First-principles data

formula & system & method & remark & result \\
\hline
amorphous SiO2 with 4.1 OH per nm² & band of the Si-O stretch of OH bonded to Si (mixed with the bend of OH bonded to Si; motion of the slab's own bonds; the higher in wavenumber of 2 such; 2 modes per cell) at the reacting site after the step O-H* + Si(nPr)(OMe)3 → O-Si(OMe)3* + C3H8, 1.5 nm² cell & r²SCAN+rVV10 & such values missed their lab check in r2SCAN+rVV10; one small patch, and a learned potential made the glass; the product may have lower forms & intensity-weighted average harmonic wavenumber 994 cm⁻¹ \\
Ir(111) with fcc-site O at one-quarter-monolayer coverage in a (2×2) arrangement & gain peak (mostly the bend of CH bonded to two C and Ru; the highest in wavenumber of 3 such) in the infrared difference spectrum (after less before, reacting groups only, field normal to the surface, 20 cm-1 line width) of the step RuCp2 → C10H9Ru* + H* (RuCp2 dissociates at a C-H bond of a ring), simulation cell of 1.0 nm² & r²SCAN+rVV10 & such values missed their lab check in r2SCAN+rVV10; the product may have lower forms & harmonic frequency ω 1426 cm⁻¹ \\
hydroxylated α-Al2O3(0001), with 15.3 bridging OH per nm² & band of the symmetric C-H stretch of CH3 bonded to C (one mode per cell) at the reacting site after the step O-H* + Si(nPr)Cl3 → O-Si(nPr)Cl2* + HCl, 1.4 nm² cell & r²SCAN+rVV10 & such values missed their lab check in r2SCAN+rVV10; the product may have lower forms & harmonic frequency ω 2985 cm⁻¹; Morse-corrected vibrational frequency 2855 cm⁻¹; harmonic frequency with H replaced by D 2145 cm⁻¹ \\
amorphous InGaZnO4 with 6.9 OH per nm² & band of the O-H stretch of weakly hydrogen-bonded OH bonded to Ga (one mode per cell) at the reacting site before the step O-H* + SiH3(NiPr2) → O-SiH3* + HNiPr2, 1.2 nm² cell & PBEsol & such values missed their lab check in r2SCAN+rVV10; one small patch, and a learned potential made the glass & harmonic frequency ω 3478 cm⁻¹ \\
Si(100)-(2×1), with one H on each dimer atom & band of the bend of SiH bonded to three Si (12 modes per cell) at the reacting site before the step Si-H* + Ru(EtCp)(dmpd) → Si-Ru(EtCp)* + Hdmpd (dmpd = 2,4-dimethylpentadienyl), 1.2 nm² cell & PBEsol & - & intensity-weighted average harmonic wavenumber 587 cm⁻¹ \\
α-GaN & $\mathrm{B_{Ga}}$-$\mathrm{Sn_{Ga}}$ pair, charge +1, C1 symmetry, local vibrational mode: the highest of 7 & PBEsol at r²SCAN's lattice & may lie within the host's longitudinal optical band & harmonic frequency ω 769 cm⁻¹ \\
monoclinic Ga$_{2}$O$_{3}$ & $\mathrm{Li_{Ga}}$-$\mathrm{Si_{Ga}}$ pair, charge -1, at a 4-fold site of Ga and a 6-fold site of Ga, C1 symmetry, local vibrational mode: the highest of 4, mainly a stretch of O-Si & r2SCAN & its lab check passed, but had no case like this & harmonic frequency ω 974 cm⁻¹; harmonic frequency with the defect's ²⁸Si replaced by ³⁰Si 962 cm⁻¹; harmonic LVM frequency with one ¹⁶O located 1.61 Å from the defect Si replaced by ¹⁸O 945 cm⁻¹ \\
ruthenium(0001) carrying a quarter monolayer of oxygen in hcp hollows, (2×2) & band of the rock of CH3 bonded to Ru (the higher in wavenumber of 2 such; one mode per cell) at the reacting site after the step InMe3 → InMe2* + Me*, simulation cell of 1.0 nm² & PBEsol & such values missed their lab check in r2SCAN+rVV10; another conformer than in r2SCAN+rVV10; the product may have lower forms & harmonic frequency ω 669 cm⁻¹ \\
clean Mo(110) surface & band of the up-and-down vibration of H bonded to three Mo (mixed with the in-plane vibration of H bonded to three Mo; one mode per cell) at the reacting site after the step AlHMe2 → AlMe2* + H*, simulation cell of 1.1 nm² & r²SCAN+rVV10 & such values missed their lab check in r2SCAN+rVV10; the product may have lower forms & harmonic frequency ω 1249 cm⁻¹; harmonic frequency with H replaced by D 887 cm⁻¹ \\
SH/H-terminated Ge(100)-(2×1) (one of each per dimer, all SH on the same side of the dimer row) & band of the S-H stretch of SH bonded to Ge (one mode per cell) at the reacting site before the step S-H* + HfCl4 → S-HfCl3* + HCl, simulation cell of 1.3 nm² & rev-vdW-DF2 & - & harmonic frequency ω 2543 cm⁻¹ \\
cubic Y$_{2}$O$_{3}$ & $\mathrm{Ge_{Y}}$-$\mathrm{Si_{Y}}$ pair, charge 0, C1 symmetry, local vibrational mode: the 3rd highest of 4, mainly a stretch of O-Si & HSE06 at r²SCAN's lattice & its lab check passed, but had no case like this & harmonic frequency ω 770 cm⁻¹ \\
β-Si$_{3}$N$_{4}$(0001) with 6.0 NH$_{2}$/nm² and 6.0 NH/nm² & band of the Si-N stretch of NH2 bonded to Hf and Si (the lower in wavenumber of 2 such; one mode per cell) at the reacting site after the step N-H* + N-Hf(NH2)3* → (N)2Hf(NH2)2* + NH3 (earlier: HfCl4 binds at N-H and loses Cl as HCl, then NH3 replaces the grafted group's Cl with NH2, releasing HCl (three times)), simulation cell of 1.5 nm² & rev-vdW-DF2 & such values missed their lab check in r2SCAN+rVV10; the product may have lower forms & harmonic frequency ω 742 cm⁻¹ \\